First-principles data

SCAN+rVV10 predicts that Au3Ga (R3) (remark: doubtful: it includes the strain energy of another functional's geometry) has a ΔE relative to Immm of 17.44 meV atom⁻¹.